DFT results

DFT (r2SCAN) predicts that Zr₆CN₂(0001) surface [#162] has a surface energy per unit area of 1.71 J/m².